Calculated properties

Crystal	System	Functional	Remark	Log10 of the net rate per site in s⁻¹, ignoring competing reactions (150 °C)	Log10 of the net rate per site in s⁻¹, ignoring competing reactions (250 °C)	Log10 of the net rate per site in s⁻¹, ignoring competing reactions (350 °C)	Log10 of the net rate per site in s⁻¹, ignoring competing reactions (450 °C)
wurtzite CoO(0001) with 5.7 bridging OH per nm² (a model of cobalt's native oxide)	reaction O-H* + Hf(NO3)4 → O-Hf(NO3)3* + HNO3, 1.40 nm² cell, gas at 10 Pa	transition-state theory on HSE06-D3(BJ)//r2SCAN+rVV10	r2SCAN+rVV10 missed its lab check on sticking probabilities; a lower path may exist; includes a rearrangement of the surface; the adsorbed molecule has a nearly broken bond; with estimated vibrations	-6.0	-2.7	-0.5	1.1
product state of O-H* + Ru(EtCp)(NC4H4) → O-Ru(EtCp)* + pyrrole on a-TiO2 at 4.1 OH nm⁻²	reaction Ru(EtCp)* + H2 → RuH(EtCp)* + H* (with that H on an atom that held the fragment), 1.46 nm² cell, gas at 10 Pa	transition-state theory on optB88-vdW//r2SCAN+rVV10	not checked against measurements; one patch of a glass that a learned potential made; the path runs on past a lower product; the product can fall back, so it assumes a further step that takes 1 s; with estimated vibrations	-21.9	-19.7	-18.1	-17.0